Au2In [I4/mcm], (101) surface, 9.1 Å film; PBEsol; surface energy 0.85 J m⁻²
TaW4 [I4/m], (100)-oriented surface, 14.2 Å thick layer; PET-OMat-S (machine-learned potential); surface energy 3.45 J m⁻²